Crystal, Theory, r(C···O) of the scissile bond in the transition structure [Å], "Rigid-slab imaginary frequency at the first-order saddle point, given as a positive number [1/cm]", Transition-state net Bader charge of the adsorbate [e], ZPE correction to the forward barrier [eV]
the reaction CH3CO* → CH3C* + O* on Ni(111), rev-vdW-DF2, 1.78, 514, -0.83, -0.04